Calculated properties

free-standing (110)-cut membrane of rutile-structured TiO2 (P42/mnm) comprising 6 cationic layers, p(2×1), clean surfaces, 2 Sc on Ti sites plus 1 O vacancy per 38 Å², dopants one cation layer below the surface; one-shot HSE06 on r2SCAN+rVV10 orbitals and geometries (remark: not checked against measurements); solution energy (taking up bixbyite Sc2O3 and giving off rutile TiO2): 0.795 eV per Sc